compound  space group  system  theory  remark  result
Zr2N2O (100) surface  I4/mmm  10.0 Å film  HLE16  -  computed Eg^dir 2.400 eV
InAl2AsSb2  Cm  -  HSE06  -  computed VBM–CBM gap 0.41 eV
LaNi2Ga (11-20) surface  R-3m  12.4 Å film  HSEsol  -  E_vac − EF 3.53 eV
Au3SbBi2  -  (100) surface slab, about 14 Å thick ({11-20} on the underlying hexagonal axes)  HSE06  doubtful: this k-mesh is coarse for a metal  E_vac − EF 4.28 eV
In4Al3P4As3  Cm  -  HSE06  -  computed largest eigenvalue gap in the neighborhood of the Fermi level 1.579 eV; computed E_gap (HOMO-LUMO) 1.579 eV
ordered InP0.25Sb0.75 (11-20) surface  R3m  11.2 Å film  HSE06  -  E_vac − E_VBM 5.01 eV
Y9Al3S2O  P-3m1  -  LDA  -  computed VBM–CBM gap 0.00 eV
ordered In0.5Ga0.5As0.875Sb0.125  Pm  -  HSE06  -  computed largest eigenvalue gap in the neighborhood of the Fermi level 0.206 eV; computed E_gap (HOMO-LUMO) 0.206 eV
Sc2Sb (101) surface  P4/nmm  7.3 Å film  SOGGA  doubtful: it includes the strain energy of another functional's geometry  specific surface energy 1.57 J/m^2
rhombohedral KNbO3  R3m  Se substituting for Nb, 1 in 9  r2SCAN  -  net magnetic moment of the simulation cell (spin only) 1 Bohr magnetons; highest spin moment of any atom 0.139 Bohr magnetons
Sr2BiSbO6  R3  -  LDA  doubtful: it includes the strain energy of another functional's geometry  mixing energy relative to SrBiO3 and SrSbO3 in the R3 structure -131.9 meV per atom
BaPt3  R-3m  La substitutional on Ba (LaBa), 1 in 8  r2SCAN  -  near-Fermi-level density of states (DOS, window half-width ≈ 0.4 eV) 0.460 states/eV per atom